According to LDA, Sn substituting for Hf (site 2 of 2) in Hf4ZrS10 in P-3m1 (sublattice concentration 1/12) (remark: doubtful: it includes the strain energy of another functional's geometry) has a ΔE_sub of 4.31 eV.
According to r2SCAN, Nb substituting for Ge in Cu2ZnGeTe4 in I-42m (sublattice concentration 1/5) has a ΔE_sub of 0.11 eV.
According to HSE06, Cl substituting for S (3-fold site) in HfSnS2Se2 in C2 (sublattice concentration 1/8) (remark: doubtful: it includes the strain energy of another functional's geometry) has a ΔE_sub of -0.70 eV.
At the LDA level, Pt substituting for Cu in Cu2B2S3Se in C2 (sublattice concentration 1/8) (remark: doubtful: it includes the strain energy of another functional's geometry) shows a ΔE_sub of 1.49 eV.
At the r2SCAN+rVV10 level, Ni substituting for Rh in C15 LaRh2 in Fd-3m (sublattice concentration 1/16) shows a ΔE_sub of 0.43 eV.
At the r2SCAN level, P substituting for O in cubic gadolinium oxide (sublattice concentration 1/24) shows a ΔE_sub of 6.87 eV.
According to HSE06, Ti substituting for Ta in TaFeSi in Pnma (1 in 8) has a ΔE_sub of -0.33 eV.
At the HSE06 level, Sb substituting for Hg in HgO in P3221 (1 in 12) (remark: doubtful: it includes the strain energy of another functional's geometry) shows a ΔE_sub of -0.16 eV.
According to r2SCAN, P substituting for Te in zinc-blende beryllium telluride (sublattice concentration 1/27) has a ΔE_sub of 1.15 eV.
According to r2SCAN, Pd substituting for Cu in CaCu2Ga3 in P6/mmm (sublattice concentration 1/12) has a ΔE_sub of -1.02 eV.
According to LDA, Si substituting for As in As2Te3 in P-1 (1 in 14) (remark: doubtful: it includes the strain energy of another functional's geometry) has a ΔE_sub of 0.36 eV.
At the r2SCAN+rVV10 level, Sn substituting for In in InGa5S6 in P3m1 (sublattice concentration 1/4) shows a ΔE_sub of 1.69 eV.
According to r2SCAN+D3(BJ)-ATM, Cd substituting for In (site 3 of 3) in In3N2P in Cmc21 (sublattice concentration 1/12) has a ΔE_sub of 1.21 eV.
According to LDA, Sn substituting for Al (site 3 of 3) in NbIr4Al5 in P4/mmm (sublattice concentration 1/20) (remark: doubtful: it includes the strain energy of another functional's geometry) has a ΔE_sub of 2.88 eV.
At the r2SCAN level, Tl substituting for Si in a sheet of ScSiSe3 (sublattice concentration 1/8) shows a ΔE_sub of 2.10 eV.
At the r2SCAN+rVV10 level, Li substituting for Ta in Ba2BiTaO6 in R-3 (sublattice concentration 1/4) shows a ΔE_sub of 8.27 eV.
According to PET-MAD-S 1.6 (machine-learned potential), Pd substituting for Rh in Nb5Ir4Rh in P4/mmm (sublattice concentration 1/4) has a ΔE_sub of 0.26 eV.
According to PBEsol, Y substituting for Ca in Ca2SiS4 (calcium thiosilicate) in Fddd (sublattice concentration 1/8) has a ΔE_sub of 0.90 eV.
At the MS1 level, Zn substituting for Al (site 5 of 5) in Ni2Al9 in P21/c (sublattice concentration 1/36) (remark: doubtful: it includes the strain energy of another functional's geometry) shows a ΔE_sub of 0.25 eV.
At the HSE06 level, C substituting for O (4-fold site) in Ca2Ga2O5 in Ima2 (sublattice concentration 1/20) shows a ΔE_sub of 8.10 eV.
According to BEEF-vdW, Ni substituting for Ru in Ti3Ru in Cmcm (sublattice concentration 1/8) has a ΔE_sub of 0.80 eV.
At the PBEsol level, Sn substituting for Ge in CoNiGe4 in Fmmm (sublattice concentration 1/16) shows a ΔE_sub of 0.37 eV.
At the MACE-MPA-0 (machine-learned potential) level, Sn substituting for Ta (site 2 of 3) in Ta5Rh in P4/mmm (sublattice concentration 1/20) shows a ΔE_sub of 0.15 eV.
According to PBEsol, Au substituting for Zn in ScZr2Rh4Zn in R-3m (sublattice concentration 1/4) has a ΔE_sub of 0.07 eV.
According to r2SCAN, Cu substituting for Co in Y2Co2Zn in Immm (sublattice concentration 1/12) (remark: doubtful) has a ΔE_sub of -1.02 eV.
At the HSE06 level, Zn substituting for Ti in P-Ti3AlC (sublattice concentration 1/24) shows a ΔE_sub of 1.75 eV.
At the r2SCAN level, Pt substituting for Al in MnAl (manganese aluminum) in P4/mmm (sublattice concentration 1/16) (remark: doubtful: it includes the strain energy of another functional's geometry) shows a ΔE_sub of -0.74 eV.
At the PET-OMat-S (machine-learned potential) level, Bi substituting for Pb in Tl2Pb2Se3 in P-1 (sublattice concentration 1/8) shows a ΔE_sub of 0.57 eV.
At the HSE06 level, Fe substituting for Rh in RhCu2 in P-3m1 (sublattice concentration 1/9) shows a ΔE_sub of -0.49 eV.
According to HSE06, Cl substituting for S in Ta2NbIn2S6 in C2 (sublattice concentration 1/18) (remark: doubtful: it includes the strain energy of another functional's geometry) has a ΔE_sub of -0.01 eV.
According to HSE06, Fe substituting for Ag in AgNCO in Cmcm (1 in 8) (remark: doubtful: it includes the strain energy of another functional's geometry) has a ΔE_sub of 0.05 eV.
At the PBEsol level, Ge substituting for Ga (6-fold site) in Ni6Ga8Al in R-3 (sublattice concentration 1/16) shows a ΔE_sub of 0.30 eV.